compound  space group  theory  result
Nd₂MgGe₂  P4/mbm  r2SCAN  Ge–Ge nearest-neighbor distance 2.53 Å; shortest Mg–Ge distance 2.98 Å; shortest Nd–Ge distance 3.06 Å
RbK₂Mg₃H₉  R3̄m  r2SCAN  shortest Mg–H distance 1.96 Å; shortest Rb–H distance 2.93 Å; shortest K–H distance 2.94 Å
TmBr₂F  Immm  r2SCAN+rVV10  shortest Tm–F distance 2.11 Å; shortest Tm–Br distance 2.76 Å
C₆H₄LiNO₃  C2/c  r2SCAN+rVV10  shortest C–H distance 1.08 Å; shortest C–O distance 1.25 Å; shortest O–N distance 1.30 Å; C–C nearest-neighbor distance 1.38 Å; shortest Li–O distance 1.89 Å